Calculated properties

compound & space group & theory & remark & energy relative to the composition-weighted average of SnPtS3Se and SnPtS3Te in their P3m1 forms [meV/atom] \\
\hline
Sn2Pt2S6TeSe & Cm & PET-MAD-S 1.6 (machine-learned potential) & doubtful: it includes the strain energy of another functional's geometry & -1.517 \\